Simulation summary

Crystal  System  Functional  Remark  Bader charge on the attacked Nb atom [e]  QTAIM charge of the leaving O atom [e]  Atoms-in-molecules (AIM) net charge of the molecule's oxygen [e]  Bader charge on the transferred H atom [e]
amorphous Nb2O5 network  reaction Nb-O + CH3OH → Nb-OCH3 + H-O of one molecule with one Nb-O bond, post-reaction structure for a 2.05 Å scissile bond chosen as representative, where the attacked niobium had 7 O ligands and the leaving oxygen bound 2 Nb at 110° to the bond  r2SCAN+rVV10  a learned potential made the glass; other bonds change too; the attacked bond doesn't fully break  2.86  -1.25  -1.14  0.68